compound & case & method & remark & result \\
\hline
vacuum-separated Hf$_{0.5}$Zr$_{0.5}$O$_2$ (001) slab containing 8 cation planes and constructed from the non-centrosymmetric orthorhombic structure (space group Pca2_1) & polar axis c, Hf and Zr in alternate planes, with 1 × (OH⁻ added on the positive face and H⁺ added on the negative face) per 26 Å² cell & r2SCAN+rVV10 & not checked against measurements; sensitive to the arrangement of H; the k-mesh can miss a band edge & EA (bulk band edge, positive polar face) 2.33 eV; depth of the bulk conduction band minimum below the vacuum level of the negative polar face 2.04 eV \\
substrate-free HfO$_2$ film 8 cation layers thick, cut parallel to the (110) plane of the monoclinic P21/c crystal & with 3 HF taken up on each face per 38 Å² cell & one-shot HSE06 on r2SCAN+rVV10 orbitals and geometries & not checked against measurements; sensitive to the arrangement of H; the k-mesh can miss a band edge & EA (bulk band edge, mean of both faces) 3.00 eV \\
vacuum-separated ZrO$_2$ (001) slab containing 6 cation planes and constructed from the non-centrosymmetric orthorhombic structure (space group Pca2_1) & polar axis c, 1×2 cell, with 2 × (OH⁻ added on the positive face and H⁺ added on the negative face) per 53 Å² cell & one-shot HSE06 on r2SCAN+rVV10 orbitals and geometries & not checked against measurements; sensitive to the arrangement of H; the k-mesh can miss a band edge & EA (bulk band edge, positive polar face) 1.88 eV; depth of the bulk conduction band minimum below the vacuum level of the negative polar face 0.96 eV \\
a free-standing (001) film of 6 cation layers cut from anatase (I41/amd) TiO2 & 2×2 cell, with 3 × (O replaced by NH) on each face per 57 Å² cell & r2SCAN+rVV10 & not checked against measurements; sensitive to the arrangement of H; the k-mesh can miss a band edge & EA (bulk band edge, mean of both faces) 4.25 eV \\